First-principles data

According to PBEsol, Co substituting for In in tetragonal InBi [P4/nmm] (on 1 of 16 sublattice sites) has an electronic density of states near the Fermi level (within about 0.4 eV) of 0.468 states/eV per atom.

At the r2SCAN level, a neutral Ir vacancy (site 2 of 2) in Ir [C2/m] (27-atom cell) shows an electronic density of states near the Fermi level (within about 0.4 eV) of 1.036 states/eV per atom.

At the r2SCAN level, neutral Pb on the Ca site (site 1 of 2) in rhombohedral Ca$_2$ZrPbO$_6$ [R3] (supercell size: 40 atoms, reference: pure elements) shows a formation enthalpy of 4.6 eV.

At the vdW-DF-cx level, cubic V [Im$\bar{3}$m] shows an electronic density of states near the Fermi level (within about 0.4 eV) of 1.652 states/eV per atom.

At the r2SCAN level, RbIBr2 [C2/m] (remark: doubtful) shows an orientationally averaged effective hole mass (harmonic average) of 1.343 m₀.

According to DD-RSH-CAM, a neutral missing S atom (site 1 of 3) in monoclinic RbTlS$_5$ [Cm] (28-atom simulation cell) has a computed maximum gap around the Fermi energy of 3.512 eV and a computed HOMO-LUMO energy gap ΔE$_{HL}$ of 3.512 eV.

At the r2SCAN+rVV10 level, tetragonal RuNi$_4$Al$_5$ (101) [P4/mmm] (11.4 Å thick layer) shows an electronic density of states near the Fermi level (within about 0.2 eV) of 0.549 states/eV per atom.

At the r2SCAN level, Nb6SeS [Pm-3] shows an electronic density of states near the Fermi level (within about 0.4 eV) of 0.524 states/eV per atom and a mixing energy relative to Nb$_3$S and Nb$_3$Se in the Pm$\bar{3}$n structure of 6.394 meV atom⁻¹.

At the r2SCAN level, the (100) surface of BaAgBi [P4/nmm] (12.4 Å film) shows an avg. NN distance r$_{NN}$ of 3.082 Å, a slab thickness d between the centres of the outermost atoms of 10.35 Å and a minimum nearest-neighbour distance of 2.874 Å.

According to r2SCAN+D3(BJ), an atomically thin sheet of monoclinic TlCl$_2$Br [Cm] (1L nanosheet) has a computed energy gap of 2.5 eV.

At the HISS level, a neutral missing Ca atom (next to 6 Ag and 12 Zn) in orthorhombic Ca$_2$Ag$_5$Zn$_5$ [Pmmm] (24-atom simulation cell) shows an electronic density of states near the Fermi level (within about 0.4 eV) of 0.354 states/eV per atom.

According to LDA, rhombohedral TlTaF$_6$ [R$\bar{3}$] has a computed maximum gap around the Fermi energy of 4.812 eV and a computed HOMO-LUMO energy gap ΔE$_{HL}$ of 4.812 eV.

According to HSE06, the (001) surface of LaZnAl [C2/m] (10.9 Å film) (remark: doubtful: it includes the strain energy of another functional's geometry) has a surface energy γ of 0.8 J m⁻².

According to r2SCAN, rhombohedral Sc$_4$Au$_3$Sn [R$\bar{3}$m] has an electronic density of states near the Fermi level (within about 0.2 eV) of 0.544 states/eV per atom.

According to HSE06, monoclinic CsKLi$_2$Cd$_2$O$_4$ [Cm] has a volumetric mass density of 4.762 g cm⁻³, an avg. NN distance r$_{NN}$ of 2.209 Å, a cell length a of 11.51 Å, a lattice parameter b of 3.622 Å, a lattice constant c of 8.111 Å and an angle between the a and c axes of the conventional cell of 101.7 degrees.

According to r2SCAN, Sr substituting for Ba in rhombohedral BaCu [R$\bar{3}$m] (on 1 of 14 sublattice sites) has an electronic density of states near the Fermi level (within about 0.4 eV) of 0.754 states/eV per atom.

According to HSE12, tetragonal CuIn$_2$PSe$_2$ (100) [I$\bar{4}$m2] (10.3 Å thick layer) (remark: doubtful) has a computed energy gap of 0.8 eV.

At the PBEsol level, orthorhombic TaRu$_3$Co$_2$Al$_4$ (010) [Amm2] (4.2 Å thick layer) shows a net magnetization of 0.2 μB per atom.

According to PBEsol, a (101) thin film of Zr$_3$Fe$_2$Au (around 9 Å in thickness, indices relative to the ordered structure's axes, outermost Fe exchanged for Ru) has a net magnetization of 0.1 μB per atom.

According to HSE06, tetragonal CdHgS$_2$ [I$\bar{4}$2d] has a computed minimum direct energy gap of 1.210 eV.

At the HSE06 level, Lu substituting for Ba in Ba3W2O9 [R-3c] (1 in 6) shows a cell length a of 10.12 Å, a lattice constant c of 14.34 Å and a per-atom volume change ΔV/V$_0$ of 0.223 %.

According to SG4, orthorhombic PdAu$_2$In$_6$ (001) [Immm] (20.6 Å thick layer) has a computed energy gap of 0.0 eV.

At the r2SCAN level, a neutral At-on-Ag antisite in Ca2AgO6At [R3] (40-atom cell) shows an avg. 1NN radial relaxation around the defect (+ outward, − inward) of -0.165 Å and a largest atomic shift in the host crystal of 0.444 Å.

According to PBEsol, C substituting for N in cubic Fe$_7$InN$_2$ [Fm$\bar{3}$m] (on 1 of 8 sublattice sites) has an electronic density of states near the Fermi level (within about 0.4 eV) of 1.161 states/eV per atom, a spin polarisation in the vicinity of the Fermi level of -23.25 %, a M$_{tot}$ per cell of 44.35 Bohr magnetons and a maximum local spin moment of 3.033 Bohr magnetons.

At the r2SCAN level, neutral H in an interstitial position in tetragonal Mg$_2$Rh$_5$NiB$_2$ [P4/mbm] (40-atom simulation cell) shows a largest atomic shift in the host crystal of 0.217 Å.

At the N12 level, the (110) surface of Ti2Nb2CN3 [P4mm] (10.8 Å film) (remark: doubtful: it includes the strain energy of another functional's geometry) shows a surface energy γ of 1.3 J m⁻².

According to r2SCAN, Sr substituting for Ca in tetragonal Ca$_2$PdZn$_4$Si$_3$ [P$\bar{4}$m2] (on 1 of 8 sublattice sites) has a substitutional energy of 0.1 eV.

According to HSE06+D3, an atomically thin sheet of orthorhombic TaO$_2$I [Cmcm] (2-layer-thick film) has an avg. NN distance r$_{NN}$ of 2.203 Å, a thickness between the outermost atoms of 18.05 Å and an average spacing between neighboring layers of 10.74 Å.

At the LDA level, rhombohedral MgCrO$_3$ [R$\bar{3}$] shows an electronic density of states near the Fermi level (within about 0.2 eV) of 0.643 states/eV per atom, a spin polarisation in the vicinity of the Fermi level of 100 % and a maximum local spin moment of 1.872 Bohr magnetons.

According to PBEsol, tetragonal FeCoPd$_2$ [I4/mmm] has an electronic density of states near the Fermi level (within about 0.2 eV) of 0.739 states/eV per atom, a mean Fermi speed of 3.397 10⁵ m/s, a spin polarisation in the vicinity of the Fermi level of -61.07 %, a modulus of rigidity (Hill average) of 97.44 GPa, a modulus of elasticity (Hill average) of 252.4 GPa and an elastic stiffness coefficient c$_{11}$ of 282.1 GPa.

At the r2SCAN level, Y2NiZn7 [P-4m2] shows a cell length a of 4.078 Å and a lattice constant c of 10.35 Å.

According to rVV10, Sc substituting for Te (site 1 of 3) in alpha-As$_2$Te$_3$ [C2/m] (on 1 of 18 sublattice sites) has a substitutional energy of -0.7 eV.